Task: estimate the LAK + Boltzmann transport with a constant mean free path result for NiAs-type scandium monotelluride (r2SCAN structure) (remark: the same calculation in r2SCAN missed its lab check; without dispersion, so weakly bound layers or chains may lie too far apart; so anisotropic that a polycrystal's value can lie far from the mean).
Answer: apparent carrier density from the size of the mean Hall coefficient at 295 K 3.52 ×10²² cm⁻³ and Hall mobility at 295 K per nm of mean free path 0.900 cm²/(V s)